First-principles data

Q: What does PET-OMAD-S (machine-learned potential) give for SbAl4PAs4 in Imm2 (at 8 GPa)?
A: The volume per atom is 21.7 Å^3/atom.

Q: What does DFT-r2SCAN give for Cd<sub>2</sub>Sn<sub>2</sub>SeTe<sub>3</sub> in R-3m?
A: The E<sub>f</sub> is -0.37 eV per atom.

Q: What does DFT (LDA) give for CuPd5Cd2 in I4/mmm (remark: doubtful: it includes the strain energy of another functional's geometry)?
A: The E<sub>f</sub> is -0.21 eV per atom.

Task: estimate the DFT-PBEsol result for Hf<sub>4</sub>CN<sub>2</sub> in P1 (P1 order with 25% unlike pairs).
Answer: E<sub>f</sub> -1.38 eV per atom

Q: What does BEEF-vdW give for scandium manganese chloride (ScMnCl<sub>5</sub>) in C2/c (spins up-up-down-down)?
A: The calculated band gap is 2.55 eV.

Q: What does r2SCAN-L give for Mg6Te5Se in C2/m (+2.4% shear strain between [001] and [010]) (remark: doubtful)?
A: The m<sub>e</sub>* is 0.25 m0.

Q: What does DFT-PBEsol give for intermetallic La<sub>2</sub>PdCu in P4/mmm?
A: The calculated band gap is 0.00 eV.

Task: estimate the DFT-PBEsol result for L12 SnNi<sub>3</sub> (-0.5% biaxial strain in the (001) plane).
Answer: average electron speed at the Fermi level 1.518 10⁵ m/s, E(ε) − E(0) 0.572 meV atom⁻¹ and mean in-plane stress (negative in compression) -1.371 GPa

Task: estimate the DFT-r2SCAN result for HfZr6In in Cmmm (Cmmm order).
Answer: density of electronic states g(E) within roughly 0.4 eV on either side of the Fermi level 1.135 states/eV per atom and ΔE relative to the P4/mmm configuration 10.97 meV atom⁻¹

Task: estimate the PBEsol+D3(BJ) result for Mg<sub>4</sub>CdS<sub>2</sub>Se<sub>3</sub> in I-4m2.
Answer: lowest ω<sub>opt</sub>(Γ) (< 0 if imaginary) 39.56 1/cm

Task: estimate the DFT-r2SCAN result for sodium holmium oxide (NaHoO<sub>2</sub>) in R-3m.
Answer: maximum site-projected spin moment 3.879 μ_B

Q: What does r2SCAN+SOC give for intermetallic Mo<sub>2</sub>NiCo in P4/mmm (remark: doubtful)?
A: The calculated band gap is 0.00 eV.